Computed values

Crystal	Space group	Theory	Bulk elastic modulus [GPa]
AuN₂Te	P1̄	optB88-vdW	11
ordered Sn₀.₅Ge₀.₂₅Si₀.₂₅	R3m	PET-OMAD-S (machine-learned potential)	54
ordered In₀.₂₅Ga₀.₅Al₀.₂₅Sb	P3m1	GGA-PBEsol	48
Zr3TaC2N2	R-3m	PET-OMat-S (machine-learned potential)	248
ordered In₀.₄Al₀.₆P₀.₆As₀.₄	R3m	GGA-PBEsol	72
BaAg₅	F4̄3m	HSE06 hybrid DFT	51
SrAgIn₂Ge	I4mm	SevenNet-l3i5 (machine-learned potential)	45
Ti3InN	Pmmm	GGA-PBEsol	138
KLu₂NbO₆	R3	HSE06 hybrid DFT	125
Pd₂RhIn₃	P3̄m1	HSE06 hybrid DFT	142
ZnSiAsSb	Cc	PET-MAD-S 1.6 (machine-learned potential)	60
ScSb₃STe₅	Pm	MACE-MPA-0+D3(BJ) (machine-learned potential)	29
HfNi₂Si₃	P4̄m2	HSE06 hybrid DFT	158
In₃Al₄SbAs₆	Cm	GGA-PBEsol	62
Ba2AlTe4	P21/m	PET-OMat-S (machine-learned potential)	24
Au2Ni3AgIn2	C222	GGA-PBEsol	153
Ga4PAsSb2	R3m	GGA-PBEsol	61
Ti₃Rh₂NiGaAl₂	Amm2	GGA-PBEsol	170
PtCuAl₆	P4/mmm	GGA-PBEsol	118
TaV₂Ru₃Co₃Pt₃	P1̄	PET-OMat-S (machine-learned potential)	235
GeSnSSe	Cm	GGA-PBEsol	34
Ta3NbW2Mo2	Pmm2	PET-OMat-S (machine-learned potential)	227
AcScWO₆	P312	GGA-PBEsol	130
TiRhNiAl	F-43m	BEEF-vdW	173
ScNi	Pm-3m	GGA-PBEsol	119
Ba2ErBiO6	Fm-3m	MACE-MPA-0 (machine-learned potential)	109
KY₂NbO₆	C2/m	GGA-PBEsol	115
ordered Hf₀.₅Ti₀.₅Ta₄Mo	P1̄	GGA-PBEsol	194
TiAs₂S₆	R3	rVV10	20
Cs₂Rb₂AuI₂Cl	P2/m	GGA-PBEsol	11
La₂CuZn	Pmm2	GGA-PBEsol	48
MgPdO3	P6322	SevenNet-l3i5 (machine-learned potential)	101